compound; space group; case; functional; surface energy γ [J m⁻²]
(11-21)-oriented GaNiZr surface; P-62m, hexagonal; non-spin-polarized; r2SCAN meta-GGA; 1.88
(001)-oriented ThCr2Si2-type Ir₂YSi₂ surface; -; -; r2SCAN meta-GGA; 1.69
Y2RhPt; Fm-3m; (110) surface; r2SCAN meta-GGA; 1.18
ZnGa7Te8; R3m; (01-15) surface; r2SCAN meta-GGA; 0.21
(001)-oriented Pt₂Ra₂SiP surface; P2₁, monoclinic; -; r2SCAN meta-GGA; 0.79
(102)-oriented WSi surface; P4/nmm, tetragonal; -; DFT (PBE); 2.56
(11-20)-oriented NiBaP surface; P6₃/mmc, hexagonal; non-spin-polarized; DFT (PBE); 0.73
(101)-oriented AcDySi surface; Pnma, orthorhombic; -; r2SCAN meta-GGA; 0.84